First-principles data

DFT-r2SCAN predicts that LiTi2IO6 in #146 has an average electron effective mass of 1.20 m_e.

TASK predicts that AuRhO2 in #194 has an average electron effective mass of 0.53 m_e.

SCAN+rVV10 predicts that Te4Sb3AsBr4 in Cm has an average electron effective mass of 0.38 m_e.

DFT-r2SCAN gives Sr4MgO5 in #139 an average electron effective mass of 0.59 m_e.

DFT-PBEsol gives NaC2N2Br in C2/m (remark: doubtful) an average electron effective mass of 1.03 m_e.

WC predicts that ordered Ca0.5Sr0.5S0.5Te0.5 in #160 has an average electron effective mass of 0.39 m_e.

DFT (LDA) predicts that ScZn2SbS3O3 in #1 has an average electron effective mass of 1.25 m_e.

DFT (LDA) predicts that ZnHfN2 in #122 has an average electron effective mass of 0.61 m_e.

DFT-PBEsol predicts that Li3PO4 in I-42m has an average electron effective mass of 0.62 m_e.

r2SCAN+D3(BJ)+SOC predicts that RbTaSBr4 in #5 has an average electron effective mass of 1.29 m_e.

r2SCAN+rVV10 predicts that Bi3SbSe3Te3 in R3m has an average electron effective mass of 0.18 m_e.

HSE12 gives ordered Mg0.25Cd0.75S0.5Te0.5 in #38 an average electron effective mass of 0.17 m_e.

vdW-DF2 gives Mg4ZnCdS6 in #12 an average electron effective mass of 0.34 m_e.

DFT-HSE06 gives Ca3BrCl5 in Amm2 an average electron effective mass of 0.87 m_e.

DFT-PBEsol gives ordered AlP0.25As0.5Sb0.25 in #115 an average electron effective mass of 0.29 m_e.

DFT-HSE06 gives ordered Hg0.5Zn0.5Se in #31 an average electron effective mass of 0.07 m_e.

rVV10 predicts that BiAlSe3 in #160 has an average electron effective mass of 0.27 m_e.

AM05 predicts that ordered K0.5Rb0.5NaCdTe2 in #21 has an average electron effective mass of 0.15 m_e.

DFT (LDA) predicts that Y2ScAlS6 in #146 has an average electron effective mass of 1.27 m_e.

TASK gives KBaBi in #216 an average electron effective mass of 0.27 m_e.

DFT-HSE06 gives Na2SiTeO6 in #146 an average electron effective mass of 0.52 m_e.

r2SCAN+D3(BJ)+SOC predicts that Lu2Sc3In2N7 in #160 has an average electron effective mass of 0.47 m_e.

DFT-PBEsol gives RbNaTeI6 in #149 (remark: doubtful: two programs disagree under PBEsol) an average electron effective mass of 1.33 m_e.

DFT-PBEsol gives Cs4AuBr2Cl in #10 (remark: doubtful) an average electron effective mass of 0.58 m_e.

r2SCAN+D3(BJ) gives ordered InSn0.5Ge0.5Te3 in #157 an average electron effective mass of 0.15 m_e.

rVV10 predicts that Tl3InF4 in #107 has an average electron effective mass of 0.34 m_e.

DFT-PBEsol gives ordered ZrRhAs0.25P0.75 in #215 (remark: doubtful) an average electron effective mass of 0.39 m_e.

optB88-vdW predicts that Cd4SbAsCl2 in #82 has an average electron effective mass of 0.07 m_e.

DFT-r2SCAN gives AuCu2PS4 in #121 an average electron effective mass of 0.19 m_e.

r2SCAN+rVV10 gives FeRuGa6 in #31 an average electron effective mass of 0.79 m_e.

DFT-r2SCAN gives Rb2PdOSe in Imm2 an average electron effective mass of 0.97 m_e.

LAK gives ordered Cd0.25Mg0.75Se0.5S0.25Te0.25 in #8 an average electron effective mass of 0.25 m_e.